First-principles data

## zinc oxide, complex of substitutional magnesium on the zinc site and substitutional aluminum on the zinc site, charge +1, Cs symmetry, local vibrational mode: the 3rd highest of 9
r2SCAN results
remark: its lab check passed, but had no case like this
isotope shift of the harmonic wavenumber (¹⁸O in place of ¹⁶O at an O 1.79 Å from the defect's Al): -9.6 cm-1

## 3C-silicon carbide, complex of interstitial hydrogen and a carbon-on-silicon antisite, 3C polytype, charge 0, C3v symmetry, local vibrational mode: the 5th highest of 5, mostly of atoms other than the defect's H and C, in a phonon gap
r2SCAN results
remark: its lab check passed, but had no case like this
isotope shift of the harmonic wavenumber (D in place of the defect's H): -13.0 cm-1
harmonic H/D wavenumber ratio (D in place of the defect's H): 1.020
isotope shift of the harmonic wavenumber (¹³C in place of ¹²C at the defect's C): -1.0 cm-1